Simulation summary

According to r2SCAN, ZnBeSe₂(010) surface (space group Pmc2₁, no. 26) has a surface energy of 0.37 J/m2.